Pd at the Σ7 (21-30)[0001] symmetric tilt grain boundary in hcp Ru, substituting for Ru 1.1 Å from the boundary plane, one solute atom per 0.61 nm² by r2SCAN (remark: this method missed its lab check) => energy change on moving the solute from a substitutional site in bulk Ru to the segregation site -0.30 eV